Q: What does r2SCAN+U and HSE06 give for MgW2O6 (Pmn21)?
A: The 11 component of the elastic stiffness tensor in Voigt notation is 395 GPa, the 12 component of the elastic stiffness tensor in Voigt notation is 48.7 GPa, the 13 component of the elastic stiffness tensor in Voigt notation is 53.1 GPa, the 22 component of the elastic stiffness tensor in Voigt notation is 222 GPa, the 23 component of the elastic stiffness tensor in Voigt notation is 119 GPa and the 33 component of the elastic stiffness tensor in Voigt notation is 224 GPa.

Q: What does r2SCAN+U and HSE06 give for tetragonal PdVO4 (I41md, #109)?
A: The highest polar LO phonon frequency is 735 cm-1.

Task: estimate the HSE06 + SOC result for electrons in the conduction band of fluorite-type barium fluoride.
Answer: maximum power factor per unit relaxation time (PF/τ) for Seebeck magnitudes ≥ 100 μV/K at 300 K 2.9 ×10¹⁰ W/(m K² s) and maximum power factor per unit relaxation time (PF/τ) for Seebeck magnitudes ≥ 100 μV/K at 600 K 8.3 ×10¹⁰ W/(m K² s)

Task: estimate the r2SCAN+U result for orthorhombic LiVPO4 (Cmcm, #63) (remark: without LO-TO splitting).
Answer: top zone-centre optical mode 1143 cm-1

Q: What does r2SCAN+U give for trigonal CsFe3(SeO3)2F6 (P-3m1, #164)?
A: The vibrational Helmholtz energy A_vib at 50 K is 58 meV atom⁻¹, the vibrational Helmholtz energy A_vib at 100 K is 55 meV atom⁻¹, the vibrational Helmholtz energy A_vib at 200 K is 42 meV atom⁻¹, the vibrational Helmholtz energy A_vib at 298 K is 21 meV atom⁻¹, the vibrational Helmholtz energy A_vib at 600 K is -81 meV atom⁻¹ and the vibrational Helmholtz energy A_vib at 1000 K is -272 meV atom⁻¹.

Q: What does r2SCAN + SOC give for valence-band holes in monoclinic Zn2Sn2As3N (C2, #5) (remark: The undoped crystal's own electrons and holes change the coefficient by 10 μV/K or more up to 10¹⁹ per cm³ at 300 K, up to 10²⁰ at 600 K and up to 10²⁰ at 900 K, and the second set's often at heavier doping and lower temperature too. Those values, of which some even have their sign reversed, hang on the gap, and on giving electrons and holes the same relaxation time. r2SCAN usually makes a gap too narrow. HSE06 gives these bands a gap of 0.27 eV)?
A: The S at carrier concentration 1e+18 cm⁻³ and T = 600 K is -33 μV K⁻¹, the S at carrier concentration 1e+19 cm⁻³ and T = 600 K is 74 μV K⁻¹, the S at carrier concentration 1e+20 cm⁻³ and T = 600 K is 187 μV K⁻¹ and the S at carrier concentration 1e+21 cm⁻³ and T = 600 K is 98 μV K⁻¹.

Task: estimate the r²SCAN result for monoclinic Na2Cr2TiS6 (C2/m, #12).
Answer: root mean square displacement (RMSD) of Na along the crystallographic a axis at 298 K 0.142 Å, √⟨u_b²⟩ of Na at 298 K 0.142 Å, 298 K rms displacement ⟨u_c²⟩^(1/2) of sodium atoms 0.122 Å, root mean square displacement (RMSD) of Cr along the crystallographic a axis at 298 K 0.078 Å, √⟨u_b²⟩ of Cr at 298 K 0.082 Å and 298 K rms displacement ⟨u_c²⟩^(1/2) of chromium atoms 0.096 Å

Task: estimate the r2SCAN+rVV10 result for monoclinic lead metavanadate (PbV2O6) (C2/m, #12).
Answer: vibrational Helmholtz energy A_vib at 50 K 70 meV atom⁻¹, vibrational Helmholtz energy A_vib at 100 K 67 meV atom⁻¹, vibrational Helmholtz energy A_vib at 200 K 55 meV atom⁻¹, vibrational Helmholtz energy A_vib at 298 K 36 meV atom⁻¹, vibrational Helmholtz energy A_vib at 600 K -58 meV atom⁻¹ and vibrational Helmholtz energy A_vib at 1000 K -236 meV atom⁻¹

Task: estimate the r2SCAN+U result for cryolite-type sodium hexafluoronickelate(III).
Answer: average phonon frequency of the Na atoms 193 cm-1, average phonon frequency of the Ni atoms 294 cm-1 and average phonon frequency of the F atoms 277 cm-1

Q: What does HSE06 + SOC give for electrons in the conduction band of monoclinic Li4Ca3Si2N6 (C2/m, #12)?
A: The S at carrier concentration 1e+18 cm⁻³ and T = 300 K is -492 μV K⁻¹, the S at carrier concentration 1e+19 cm⁻³ and T = 300 K is -296 μV K⁻¹, the S at carrier concentration 1e+20 cm⁻³ and T = 300 K is -120 μV K⁻¹ and the S at carrier concentration 1e+21 cm⁻³ and T = 300 K is -27 μV K⁻¹.

Task: estimate the r2SCAN + SOC result for tetragonal CaBi2O6 (P42/mnm, #136) (remark: The undoped crystal's own electrons and holes change the coefficient by 10 μV/K or more up to 10¹⁹ per cm³ at 300 K, up to 10²⁰ at 600 K and up to 10²¹ at 900 K, and the second set's often at heavier doping and lower temperature too. Those values, of which some even have their sign reversed, hang on the gap, and on giving electrons and holes the same relaxation time. r2SCAN usually makes a gap too narrow. HSE06 gives these bands a gap of 0.99 eV).
Answer: intrinsic carrier conc. (T = 300 K) 1.5e+18 per cm³, intrinsic carrier conc. (T = 600 K) 1.3e+19 per cm³ and intrinsic carrier conc. (T = 900 K) 3.7e+19 per cm³

Q: What does HSE06 + SOC give for electrons in the conduction band of hexagonal LuCuSn (P63mc, #186)?
A: The S at carrier concentration 1e+18 cm⁻³ and T = 600 K is -18 μV K⁻¹, the S at carrier concentration 1e+19 cm⁻³ and T = 600 K is -18 μV K⁻¹, the S at carrier concentration 1e+20 cm⁻³ and T = 600 K is -18 μV K⁻¹ and the S at carrier concentration 1e+21 cm⁻³ and T = 600 K is -17 μV K⁻¹.